Calculated properties

At the RPBE at r2SCAN's lattice level, the complex formed by a substitutional P impurity at the Te site and a substitutional In impurity at the Cd site in cadmium telluride (charge 0, C3v symmetry) shows a bond length P-In (at the defect, 64-site cell, one k-point) of 2.527 Å.